Computed values

When Ca on Si's site in 4H-SiC [P63mc] (4H polytype, charge 0, spin 1, on the quasi-cubic site of Si, about Cs symmetry) is calculated with HSE06 (remark: such values missed their lab check; not corrected for spin contamination), the spin-spin dipolar zero-field splitting parameter D is -1907 MHz and the magnitude of the transverse zero-field splitting from dipolar spin-spin coupling alone is 515 MHz.
We ran HSE06 on nitrogen replacing oxygen complexed with nitrogen replacing oxygen in InGaZnO$_4$ (indium gallium zinc oxide) [P2/m] (row-ordered Ga/Zn, q = +2, S = 1, on the O site with 2 Ga + 2 Zn (mean 1.99 Å) and the O site with 3 In + 1 Zn (mean 2.12 Å), near-C1 symmetry) (remark: such values missed their lab check; the ground state is unsure; not corrected for spin contamination) and found that its spin-spin dipolar zero-field splitting parameter D is 20827 MHz and its magnitude of the transverse zero-field splitting from dipolar spin-spin coupling alone is 303 MHz.